We ran HSE06 on r2SCAN+rVV10 geometries on a (111) superlattice of perovskite CaTiO3 and CaHfO3 (3 and 1 cation planes in turn, stress-free, space group P21/c) (remark: not checked against measurements) and found that its calculated band gap is 4.2 eV.

When monoclinic (P21/c) HfO2 with S on 6.25% of the anion sites (σ = 0, Hf32O60S4 supercell) is calculated with HSE06 on r2SCAN+rVV10 geometries (remark: not checked against measurements), the calculated band gap (counting any defect levels) is 3.8 eV.

We ran HSE06 on r2SCAN+rVV10 geometries on m-phase Hf0.5Zr0.5O2 (P21/c) containing magnesium at 3.12% and tungsten at 3.12% of all cations (relaxed lattice parameters and positions (zero stress), one Hf15Zr15MgWO64 SQS, no configurational averaging) (remark: not checked against measurements) and found that its calculated band gap (counting any defect levels) is 3.7 eV.

We ran HSE06 on r2SCAN+rVV10 geometries on w-BeO:Mg with Mg at 41.7% of cation sites (relaxed lattice parameters and positions (zero stress), one Be28Mg20O48 SQS, no configurational averaging) (remark: this method missed its lab check) and found that its calculated band gap (counting any defect levels) is 6.5 eV.

When Ba,Nb co-doped antipolar orthorhombic Pbca HfO2 with 3.12% Ba and 6.25% Nb on the cation sites (relaxed lattice parameters and positions (zero stress), one Hf29Nb2BaO64 SQS, no configurational averaging) is calculated with HSE06 on r2SCAN+rVV10 geometries (remark: not checked against measurements), the calculated band gap (counting any defect levels) is 4.2 eV.

When a bilayer of MoSiGeN4 (N-Si-N-Mo-N-Ge-N from the bottom) on WSi2N4 in AbBcBbA CbBaBbC stacking (sites lettered from the bottom, anions in capitals, strained to a common lattice) is calculated with HSE06 on r2SCAN+rVV10 geometries (remark: not checked against measurements), the calculated band gap is 1.8 eV.

We ran LDA on Dy-substituted rutile TiO2 with interstitial hydrogen (16-f.u. supercell, 1 Dy_Ti, 1 H_i) (stress-free P1 structure, lowest-energy arrangement identified) (remark: not checked against measurements; the rutile cell can't hold a distortion that may lower it; 4f levels left out) and found that its calculated band gap is 1.9 eV.

When layered hexagonal (held flat) GaN with Ca on 16.7% of the cation sites and Si on 16.7% of the cation sites (clamped to the wurtzite phase's (0001) plane at 0% biaxial strain, one quasi-random Ga32Ca8Si8N48 cell) is calculated with HSE06 on r2SCAN+rVV10 geometries (remark: this method missed its lab check), the calculated band gap (counting any defect levels) is 2.2 eV.

We ran HSE06 on r2SCAN+rVV10 geometries on wurtzite GaN with Ca on 16.7% of the cation sites and Hf on 16.7% of the cation sites ((0001) film at +2% biaxial strain, one quasi-random Ga32Ca8Hf8N48 cell, lowest unconstrained path found for polarization reversal in 48 formula units) and found that its calculated band gap (at the transition state) is 2.5 eV.

We ran DD-PBE0 on r2SCAN+rVV10 geometries on perovskite SrZrO3 with 1 La for Sr and 1 Li for Sr in 8 formula units (lowest arrangement found, stress-free, space group Pm) (remark: not checked against measurements) and found that its calculated band gap is 5.9 eV.

When the 8-formula-unit CaTiO3 perovskite supercell with 4 Na substituted for Ca and 4 Ta for Ti (single SQS, zero stress, space group P1) is calculated with DD-PBE0 on r2SCAN+rVV10 geometries (remark: not checked against measurements), the calculated band gap is 4.2 eV.

We ran HSE06 on r2SCAN+rVV10 geometries on perovskite CaTiO3 with 1 Ce for Ti in 8 formula units (stress-free, space group P1) (remark: not checked against measurements) and found that its calculated band gap is 4.1 eV.

When wurtzite-type AlN with magnesium substituted on 16.7% and titanium on 16.7% of the cation sites ((0001) film, ε_xx = ε_yy = -3%, single SQS cell (Al32Mg8Ti8N48), lowest unconstrained switching pathway found, 48 f.u. switched) is calculated with HSE06 on r2SCAN+rVV10 geometries, the calculated band gap (at the transition state) is 2.8 eV.

We ran HSE06 on r2SCAN+rVV10 geometries on HfO2:(Ba,Mo) in the polar Pca2₁ phase, on 3.12% and 3.12% of cation sites respectively (zero pressure, single Hf30BaMoO64 SQS realization, lowest switching path found with all atoms free to move independently, 32 f.u.) and found that its calculated band gap (at the transition state) is 3.6 eV.

When layered hexagonal GaN alloyed with Mg and Mo (12.5% and 4.17% of the cation sublattice, respectively), flat layers imposed (relaxed lattice parameters and positions (zero stress), one Ga40Mg6Mo2N48 SQS, no configurational averaging) is calculated with HSE06 on r2SCAN+rVV10 geometries (remark: this method missed its lab check), the calculated band gap (counting any defect levels) is 1.8 eV.

We ran HSE06 on r2SCAN+rVV10 geometries on Sr,Mo co-doped antipolar orthorhombic Pbca ZrO2 with 3.12% Sr and 3.12% Mo on the cation sites (relaxed lattice parameters and positions (zero stress), one Zr30SrMoO64 SQS, no configurational averaging) (remark: not checked against measurements) and found that its calculated band gap (counting any defect levels) is 3.1 eV.

We ran r2SCAN+rVV10 on antipolar orthorhombic (Pbca) HfO2 with Gd on 6.25% of the cation sites and compensating vacancies on 1.56% of the O sites (clamped to the polar phase's (111) plane at +3% biaxial strain, in its own lowest orientation, one quasi-random Hf30Gd2O63 cell) (remark: not checked against measurements; 4f levels left out) and found that its calculated band gap (counting any defect levels) is 4.5 eV.

We ran DD-PBE0 on r2SCAN+rVV10 geometries on rutile TiO2–HfO2 with (100) superlattice ordering (periodic 7/1 stack of cation planes, vanishing stress tensor, sp. gr. P2/m) (remark: not checked against measurements; the rutile cell can't hold a distortion that may lower it) and found that its calculated band gap is 3.1 eV.

When zinc blende ZnS with Mg on 50% of the cation sites (stress-free, one quasi-random Zn24Mg24S48 cell) is calculated with r²SCAN (remark: the same calculation in HSE06 missed its lab check), the calculated band gap (counting any defect levels) is 3.3 eV.

We ran HSE06 on the P21/c monoclinic phase of ZrO2 with Tm dopants at 6.25% of cation sites and charge-neutralizing O vacancies at 1.56% of sites (relaxed lattice parameters and positions (zero stress), one Zr30Tm2O63 SQS, no configurational averaging) (remark: not checked against measurements; 4f levels left out) and found that its calculated band gap (counting any defect levels) is 5.1 eV.

When a parallel bilayer of GaSe in AbbA BccB stacking (under a vertical pressure of 2 GPa, sites lettered from the bottom, anions in capitals) is calculated with HSE06 on r2SCAN+rVV10 geometries (remark: not checked against measurements), the calculated band gap is 2.3 eV.

When B4 Al0.75Sc0.25N with 8.33% As occupancy of the anion site (σ = 0, Al36Sc12N44As4 SQS (one configuration), homogeneous P reversal, wurtzite → h-BN-like → inverted wurtzite) is calculated with HSE06 on r2SCAN+rVV10 geometries, the calculated band gap (at the transition state) is 1.9 eV.

We ran HSE06 on r2SCAN+rVV10 geometries on polar orthorhombic HfO2 (space group 29) with cation-site La at 12.5% and compensating O vacancies on 3.12% of the O sublattice ((001) film, equibiaxial strain 0%, one SQS realization, cell contents Hf28La4O62) (remark: not checked against measurements) and found that its calculated band gap (counting any defect levels) is 5.5 eV.

We ran HSE06 on r2SCAN+rVV10 geometries on HfO2:(Al,W) in the polar Pca2₁ phase, on 6.25% and 3.12% of cation sites respectively (zero pressure, single Hf29Al2WO64 SQS realization, uniform (no nucleation or domain walls) switching through the tetragonal phase) (remark: the tetragonal structure is distorted) and found that its calculated band gap (at the transition state) is 4.2 eV.

When Al,W co-doped antipolar orthorhombic Pbca Hf0.5Zr0.5O2 with 12.5% Al and 6.25% W on the cation sites (relaxed lattice parameters and positions (zero stress), one Hf13Zr13Al4W2O64 SQS, no configurational averaging) is calculated with HSE06 on r2SCAN+rVV10 geometries (remark: not checked against measurements), the calculated band gap (counting any defect levels) is 3.7 eV.

When rock-salt AlN with 6.25% of the cations replaced by Mg and 2.08% of the N atoms removed for charge neutrality (relaxed lattice parameters and positions (zero stress), one Al45Mg3N47 SQS, no configurational averaging) is calculated with HSE06 on r2SCAN+rVV10 geometries (remark: this method missed its lab check), the calculated band gap (counting any defect levels) is 2.0 eV.

We ran HSE06 on P42/nmc-phase HfO2 whose cation sites are 6.25% Tb and whose O sites are 1.56% vacant, the vacancies compensating the dopant (relaxed lattice parameters and positions (zero stress), one Hf30Tb2O63 SQS, no configurational averaging) (remark: not checked against measurements; the tetragonal cell is distorted, and is tetragonal only on average; 4f levels left out) and found that its calculated band gap (counting any defect levels) is 6.1 eV.

We ran HSE06 on r2SCAN+rVV10 geometries on wurtzite Al0.67Sc0.33N with As on 4.17% of the anion sites (stress-free, one quasi-random Al32Sc16N46As2 cell, uniform polarization reversal through the layered hexagonal structure) and found that its calculated band gap (at the transition state) is 2.5 eV.

When polar orthorhombic Hf0.5Zr0.5O2 with Ce substituting for 6.25% of the cations ((001) layer under equibiaxial strain of +3%, one Hf15Zr15Ce2O64 special quasi-random cell, domain-wall-free switching with interchange of spacer and polar sublayers) is calculated with HSE06 on r2SCAN+rVV10 geometries, the calculated band gap (at the transition state) is 3.8 eV.

We ran HSE06 on r2SCAN+rVV10 geometries on w-ZnO:Be with Be at 8.33% of cation sites (biaxially strained (+2%) (0001) film, single Zn44Be4O48 SQS, coherent polarization reversal through the layered hexagonal phase) and found that its calculated band gap (at the transition state) is 3.0 eV.

We ran HSE06 on wurtzite ZnO with substitutional Li on 4.17% of cations, charge-compensated by O vacancies on 2.08% of the O sublattice (relaxed lattice parameters and positions (zero stress), one Zn46Li2O47 SQS, no configurational averaging) (remark: this method missed its lab check) and found that its calculated band gap (counting any defect levels) is 2.5 eV.

We ran HSE06 on r2SCAN+rVV10 geometries on layered hexagonal AlN alloyed with Mg and Zr (8.33% and 8.33% of the cation sublattice, respectively), flat layers imposed (Al40Mg4Zr4N48 SQS supercell, one configuration, coherent with wurtzite (0001) at +1% biaxial strain) (remark: this method missed its lab check) and found that its calculated band gap (counting any defect levels) is 2.7 eV.